Calculated properties

With GW (G₀W₀@PBE), we obtain for Ba2ZrHfO6 (No. 225) a computed band gap of 4.80 eV. Calculations on a Nb2SC MAX phase(11-20) slab (No. 194) (d_slab = 8.2 Å) with PBE+rVV10L yield a computed band gap of 0.00 eV. As measured, bulk Nb2SC (P63/mmc) has a band gap of 0 eV (a metal, no gap).